DFT results

an isolated Ni adatom on one pseudomorphic Ni layer grown on Cu(100) was studied in transition-state theory on PBEsol (remark: not checked against measurements; the added element's arrangement is assumed; the prefactor is assumed, and may be tenfold off), where its exchange frequency per pathway with a surface atom at 25 °C equals 140000 s⁻¹, its exchange frequency per pathway with a surface atom at 100 °C equals 4.5e+06 s⁻¹, its exchange frequency per pathway with a surface atom at 250 °C equals 2.4e+08 s⁻¹ and its exchange frequency per pathway with a surface atom at 400 °C equals 2.1e+09 s⁻¹.
Within transition-state theory on r2SCAN+rVV10, a single Cu adatom on Mo(110) with Zn in a quarter of its top layer (remark: not checked against measurements; the added element's arrangement is assumed; the prefactor is assumed, and may be tenfold off) is found to have an exchange frequency per pathway with a surface atom at 25 °C of 0.021 s⁻¹, an exchange frequency per pathway with a surface atom at 100 °C of 13 s⁻¹, an exchange frequency per pathway with a surface atom at 250 °C of 21000 s⁻¹ and an exchange frequency per pathway with a surface atom at 400 °C of 1.3e+06 s⁻¹.
Within transition-state theory on r2SCAN+rVV10, a single Ru adatom on the Ta(110) surface whose outermost layer is one-quarter Zn (remark: not checked against measurements; the added element's arrangement is assumed; the prefactor is assumed, and may be tenfold off) is found to have an exchange frequency per pathway with a surface atom at 25 °C of 0.00012 s⁻¹, an exchange frequency per pathway with a surface atom at 100 °C of 0.24 s⁻¹, an exchange frequency per pathway with a surface atom at 250 °C of 1400 s⁻¹ and an exchange frequency per pathway with a surface atom at 400 °C of 170000 s⁻¹.
a single Cu adatom on the W(110) surface whose outermost layer is one-quarter Bi was studied in transition-state theory on PBEsol with r2SCAN+rVV10's prefactor (remark: not checked against measurements; the adatom is metastable, as it's lower once it enters or rearranges the surface; probably depends on the cell's size; the added element's arrangement is assumed; the prefactor is assumed, and may be tenfold off), where its exchange frequency per pathway with a surface atom at 25 °C equals 0.00026 s⁻¹, its exchange frequency per pathway with a surface atom at 100 °C equals 0.52 s⁻¹, its exchange frequency per pathway with a surface atom at 250 °C equals 2900 s⁻¹ and its exchange frequency per pathway with a surface atom at 400 °C equals 350000 s⁻¹.